Relaxed structures from a DFT study of atomic Cl adsorbed on Ru/Si-terminated CsCl-type RuSi(110) precovered with 16.5 Ru per nm²

They can include metastable forms and reference structures, such as a clean host or a free molecule. Learned potentials proposed many of the starting structures, and made any amorphous part.

A slab (ClRu48Si32), relaxed in rev-vdW-DF2 with the first 32 atoms held:
81
Lattice="10.1525 0 0 -3.3842 9.5719 0 0 0 22.5" pbc="T T F"
Ru 0.846 1.196 6
Si 3.384 1.196 6
Ru 5.922 1.196 6
Si 8.46 1.196 6
Si 0 3.59 6
Ru 2.538 3.59 6
Si 5.076 3.59 6
Ru 7.614 3.59 6
Ru -0.846 5.982 6
Si 1.692 5.982 6
Ru 4.23 5.982 6
Si 6.768 5.982 6
Si -1.692 8.375 6
Ru 0.846 8.375 6
Si 3.384 8.375 6
Ru 5.922 8.375 6
Si 0 0 8.072
Ru 2.538 0 8.072
Si 5.076 0 8.072
Ru 7.614 0 8.072
Ru -0.846 2.393 8.072
Si 1.692 2.393 8.072
Ru 4.23 2.393 8.072
Si 6.768 2.393 8.072
Si -1.692 4.786 8.072
Ru 0.846 4.786 8.072
Si 3.384 4.786 8.072
Ru 5.922 4.786 8.072
Ru -2.538 7.179 8.072
Si 0 7.179 8.072
Ru 2.538 7.179 8.072
Si 5.076 7.179 8.072
Ru 0.882 1.171 10.12
Si 3.39 1.204 10.135
Ru 5.957 1.174 10.121
Si 8.463 1.207 10.148
Si -0.009 3.583 10.148
Ru 2.502 3.613 10.121
Si 5.073 3.582 10.136
Ru 7.579 3.614 10.113
Ru -0.814 5.957 10.121
Si 1.695 5.987 10.145
Ru 4.264 5.958 10.132
Si 6.774 5.988 10.137
Si -1.698 8.367 10.135
Ru 0.814 8.399 10.124
Si 3.381 8.371 10.145
Ru 5.888 8.401 10.121
Ru -0.846 2.393 12.091
Ru 4.23 2.389 12.092
Ru -2.535 7.18 12.093
Ru 2.539 7.178 12.107
Si 5.069 0.003 12.236
Si 10.132 0.003 12.219
Si 1.683 2.41 12.218
Si 6.788 2.376 12.239
Si -1.669 4.774 12.24
Si 3.403 4.784 12.242
Si -0.005 7.184 12.236
Si 5.085 7.162 12.241
Ru 2.526 0.008 12.256
Ru 0.855 4.8 12.258
Ru 5.955 4.763 12.254
Ru 4.219 9.559 12.258
Ru 0.735 1.275 14.11
Ru 5.791 1.301 14.139
Ru 2.652 3.478 14.135
Ru 7.698 3.53 14.14
Ru -0.987 6.071 14.14
Ru 6.064 8.305 14.135
Ru 4.066 6.1 14.164
Ru 0.995 8.269 14.15
Ru 3.274 1.013 14.536
Ru 5.155 3.778 14.542
Ru 1.585 5.838 14.546
Ru 6.617 5.845 14.542
Ru -1.558 8.539 14.535
Ru 3.484 8.527 14.547
Ru 8.298 0.946 14.687
Ru 0.184 3.826 14.688
Cl 8.855 2.713 16.22

A slab (ClRu48Si32), relaxed in rev-vdW-DF2 with the first 32 atoms held:
81
Lattice="10.1525 0 0 -3.3842 9.5719 0 0 0 22.5" pbc="T T F"
Ru 0.846 1.196 6
Si 3.384 1.196 6
Ru 5.922 1.196 6
Si 8.46 1.196 6
Si 0 3.59 6
Ru 2.538 3.59 6
Si 5.076 3.59 6
Ru 7.614 3.59 6
Ru -0.846 5.982 6
Si 1.692 5.982 6
Ru 4.23 5.982 6
Si 6.768 5.982 6
Si -1.692 8.375 6
Ru 0.846 8.375 6
Si 3.384 8.375 6
Ru 5.922 8.375 6
Si 0 0 8.072
Ru 2.538 0 8.072
Si 5.076 0 8.072
Ru 7.614 0 8.072
Ru -0.846 2.393 8.072
Si 1.692 2.393 8.072
Ru 4.23 2.393 8.072
Si 6.768 2.393 8.072
Si -1.692 4.786 8.072
Ru 0.846 4.786 8.072
Si 3.384 4.786 8.072
Ru 5.922 4.786 8.072
Ru -2.538 7.179 8.072
Si 0 7.179 8.072
Ru 2.538 7.179 8.072
Si 5.076 7.179 8.072
Ru 0.883 1.171 10.125
Si 3.389 1.202 10.137
Ru 5.958 1.171 10.124
Si 8.466 1.204 10.131
Ru 2.499 3.617 10.126
Si 5.072 3.583 10.137
Ru 7.578 3.616 10.125
Ru -0.807 5.955 10.126
Ru 4.267 5.956 10.124
Si 6.772 5.989 10.137
Si -1.697 8.369 10.137
Ru 0.809 8.401 10.125
Si 3.379 8.367 10.132
Ru 5.886 8.401 10.124
Si 0.001 3.591 10.155
Si 1.691 5.981 10.154
Ru 4.228 2.394 12.089
Ru 9.303 2.388 12.092
Ru -2.536 7.177 12.089
Ru 2.542 7.184 12.092
Si 5.077 0.004 12.229
Si 1.686 2.4 12.229
Si 6.765 2.391 12.229
Si -1.684 4.782 12.229
Si 3.375 4.79 12.229
Si 0.006 7.172 12.229
Si 5.08 7.181 12.229
Si 6.767 9.568 12.229
Ru 2.538 0 12.266
Ru 7.615 0 12.266
Ru 0.846 4.786 12.299
Ru 5.922 4.786 12.266
Ru 0.701 1.302 14.131
Ru 5.774 1.302 14.146
Ru 2.697 3.477 14.128
Ru 7.763 3.487 14.131
Ru -1.005 6.095 14.128
Ru 4.082 6.083 14.131
Ru 0.992 8.268 14.132
Ru 6.072 8.269 14.146
Ru 3.262 1.012 14.561
Ru 8.33 1.012 14.562
Ru 0.082 3.704 14.648
Ru 5.209 3.767 14.562
Ru 6.636 5.805 14.562
Ru 1.61 5.866 14.649
Ru -1.568 8.56 14.562
Ru 3.514 8.559 14.562
Cl 0.843 4.786 16.552

A slab (ClRu48Si32), relaxed in rev-vdW-DF2 with the first 32 atoms held:
81
Lattice="10.1525 0 0 -3.3842 9.5719 0 0 0 22.5" pbc="T T F"
Ru 0.846 1.196 6
Si 3.384 1.196 6
Ru 5.922 1.196 6
Si 8.46 1.196 6
Si 0 3.59 6
Ru 2.538 3.59 6
Si 5.076 3.59 6
Ru 7.614 3.59 6
Ru -0.846 5.982 6
Si 1.692 5.982 6
Ru 4.23 5.982 6
Si 6.768 5.982 6
Si -1.692 8.375 6
Ru 0.846 8.375 6
Si 3.384 8.375 6
Ru 5.922 8.375 6
Si 0 0 8.072
Ru 2.538 0 8.072
Si 5.076 0 8.072
Ru 7.614 0 8.072
Ru -0.846 2.393 8.072
Si 1.692 2.393 8.072
Ru 4.23 2.393 8.072
Si 6.768 2.393 8.072
Si -1.692 4.786 8.072
Ru 0.846 4.786 8.072
Si 3.384 4.786 8.072
Ru 5.922 4.786 8.072
Ru -2.538 7.179 8.072
Si 0 7.179 8.072
Ru 2.538 7.179 8.072
Si 5.076 7.179 8.072
Ru 0.808 1.222 10.125
Si 3.379 1.189 10.132
Ru 5.886 1.222 10.124
Si 8.456 1.19 10.138
Si 0.005 3.596 10.137
Ru 2.574 3.564 10.124
Si 5.082 3.598 10.131
Ru 7.652 3.564 10.125
Ru -0.885 6.01 10.126
Si 1.688 5.976 10.137
Ru 4.193 6.009 10.125
Ru 0.883 8.349 10.125
Ru 5.961 8.348 10.126
Si 3.388 8.382 10.137
Si 6.77 5.984 10.155
Si -1.693 8.374 10.155
Ru 2.542 0.006 12.092
Ru 0.844 4.788 12.088
Ru 5.919 4.782 12.092
Ru 4.233 9.571 12.089
Si 5.08 0.002 12.229
Si 1.693 2.398 12.23
Si 6.767 2.389 12.229
Si 3.38 4.783 12.229
Si 8.454 4.793 12.23
Si -0.008 7.183 12.231
Si 5.085 7.174 12.229
Si -3.376 9.566 12.229
Ru -0.846 2.393 12.266
Ru 4.23 2.394 12.268
Ru -2.537 7.179 12.299
Ru 2.538 7.179 12.266
Ru 0.991 1.091 14.132
Ru 6.071 1.092 14.146
Ru 2.388 3.696 14.147
Ru 7.468 3.694 14.132
Ru -0.686 5.869 14.129
Ru 4.377 5.881 14.131
Ru 0.698 8.479 14.132
Ru 5.765 8.487 14.127
Ru 3.514 1.381 14.563
Ru 8.584 1.38 14.562
Ru -0.124 3.405 14.564
Ru 4.946 3.406 14.563
Ru 6.85 6.097 14.647
Ru 1.825 6.162 14.564
Ru 3.253 8.199 14.562
Ru -1.774 8.26 14.649
Cl 7.612 7.179 16.55

A slab (Ru48Si32), relaxed in rev-vdW-DF2 with the first 32 atoms held:
80
Lattice="10.1525 0 0 -3.3842 9.5719 0 0 0 22.5" pbc="T T F"
Ru 0.846 1.196 6
Si 3.384 1.196 6
Ru 5.922 1.196 6
Si 8.46 1.196 6
Si 0 3.59 6
Ru 2.538 3.59 6
Si 5.076 3.59 6
Ru 7.614 3.59 6
Ru -0.846 5.982 6
Si 1.692 5.982 6
Ru 4.23 5.982 6
Si 6.768 5.982 6
Si -1.692 8.375 6
Ru 0.846 8.375 6
Si 3.384 8.375 6
Ru 5.922 8.375 6
Si 0 0 8.072
Ru 2.538 0 8.072
Si 5.076 0 8.072
Ru 7.614 0 8.072
Ru -0.846 2.393 8.072
Si 1.692 2.393 8.072
Ru 4.23 2.393 8.072
Si 6.768 2.393 8.072
Si -1.692 4.786 8.072
Ru 0.846 4.786 8.072
Si 3.384 4.786 8.072
Ru 5.922 4.786 8.072
Ru -2.538 7.179 8.072
Si 0 7.179 8.072
Ru 2.538 7.179 8.072
Si 5.076 7.179 8.072
Ru 0.884 1.169 10.123
Si 3.388 1.202 10.138
Ru 5.961 1.169 10.123
Si 8.465 1.202 10.137
Si -0.005 3.583 10.139
Ru 2.5 3.616 10.123
Si 5.072 3.583 10.138
Ru 7.576 3.616 10.123
Ru -0.808 5.955 10.123
Si 1.696 5.989 10.138
Ru 4.269 5.955 10.123
Si 6.773 5.988 10.138
Si -1.696 8.369 10.138
Ru 0.808 8.402 10.123
Si 3.38 8.37 10.137
Ru 5.884 8.402 10.123
Ru -0.847 2.392 12.086
Ru 4.23 2.393 12.085
Ru -2.538 7.179 12.085
Ru 2.539 7.18 12.086
Si 0 0 12.238
Si 5.076 0 12.238
Si 1.692 2.393 12.238
Si 6.769 2.393 12.238
Si -1.693 4.786 12.239
Si 3.384 4.786 12.238
Si 0 7.179 12.238
Si 5.076 7.179 12.238
Ru 2.538 0 12.268
Ru 7.615 0 12.267
Ru 0.846 4.786 12.267
Ru 5.922 4.786 12.268
Ru 0.697 1.301 14.148
Ru 5.773 1.302 14.146
Ru 2.687 3.484 14.146
Ru 7.763 3.483 14.148
Ru -0.996 6.088 14.147
Ru 4.082 6.088 14.148
Ru 0.996 8.269 14.148
Ru 6.073 8.269 14.147
Ru 3.258 1.017 14.567
Ru 8.334 1.016 14.567
Ru 0.127 3.768 14.566
Ru 5.203 3.769 14.568
Ru 1.565 5.802 14.567
Ru 6.642 5.802 14.568
Ru -1.564 8.555 14.568
Ru 3.511 8.554 14.566
